Computed values

LiLa2O3 (Immm) was studied in r²SCAN, where its incompressibility equals 127 GPa.
Within r2SCAN+rVV10, cubic Li2CdSi (F-43m) is found to have an incompressibility of 54 GPa.
orthorhombic BaTb2PdO5 (Pnma) was studied in r²SCAN, where its incompressibility equals 121 GPa.
tetragonal MgFe3Al2Si2N8 (P-4) was studied in r²SCAN, where its incompressibility equals 195 GPa.
Within r²SCAN, tetragonal ZnBe7O8 (P-42m) is found to have an incompressibility of 213 GPa.
triclinic Zn6Mn5Ge2SiN14 (P1) was studied in r²SCAN, where its incompressibility equals 165 GPa.
orthorhombic MnCoP4 (P21212) was studied in r²SCAN, where its incompressibility equals 180 GPa.
Within r²SCAN, half-Heusler NbIrSn is found to have an incompressibility of 187 GPa.